First-principles data

| Formula | Functional | Remark | φ$_{Bn}$ [eV] | φ$_{Bp}$ [eV] |
|---|---|---|---|---|
| Er$_{3}$Si$_{5}$–Si(111) interface, with interfacial Ti | r2SCAN with HSE06 band edges | this method failed its lab check; 4f levels left out | 0.16 | 0.96 |
| RhGe–GaN(10$\bar{1}$0) interface | r2SCAN with HSE06 band edges | this method failed its lab check | 0.77 | 2.39 |